Computed values

r²SCAN+rVV10 and r²SCAN gives WMoS4 [Amm2] a strongest infrared line of 381 cm-1, a strongest infrared line's intensity of 20.7 km/mol, a total infrared intensity of 57.5 km/mol and a highest polar longitudinal frequency of 459 cm-1.
r²SCAN+rVV10 and r²SCAN gives triclinic Ba2YGaS5 [P-1] a strongest infrared line of 209 cm-1, a strongest infrared line's intensity of 641 km/mol, a total infrared intensity of 3338 km/mol and a highest polar longitudinal frequency of 392 cm-1.
r²SCAN+U and HSE06 predicts that tetragonal Ba2NbVO6 [I4/mmm] has a strongest infrared line of 216 cm-1, a strongest infrared line's intensity of 6542 km/mol, a total infrared intensity of 14840 km/mol and a highest polar longitudinal frequency of 713 cm-1.
r²SCAN+U and HSE06 predicts that rutile-type NiF2 has a strongest infrared line of 445 cm-1, a strongest infrared line's intensity of 317 km/mol, a total infrared intensity of 632 km/mol and a highest polar longitudinal frequency of 556 cm-1.
r2SCAN meta-GGA predicts that rhombohedral Zn3Al2S6 [R3] has a strongest infrared line of 441 cm-1, a strongest infrared line's intensity of 940 km/mol, a total infrared intensity of 4002 km/mol and a highest polar longitudinal frequency of 482 cm-1.
r²SCAN+rVV10 and r²SCAN gives tetragonal Mg4Te3Se [P-4m2] a strongest infrared line of 254 cm-1, a strongest infrared line's intensity of 1036 km/mol, a total infrared intensity of 2153 km/mol and a highest polar longitudinal frequency of 305 cm-1.
r²SCAN and HSE06 gives orthorhombic Gd5Lu3O12 [I2_12_12_1] a strongest infrared line of 293 cm-1, a strongest infrared line's intensity of 2053 km/mol, a total infrared intensity of 15879 km/mol and a highest polar longitudinal frequency of 604 cm-1.
r2SCAN meta-GGA gives orthorhombic Mg2(BO3)F [Pnma] a strongest infrared line of 1226 cm-1, a strongest infrared line's intensity of 1040 km/mol, a total infrared intensity of 4220 km/mol and a highest polar longitudinal frequency of 1466 cm-1.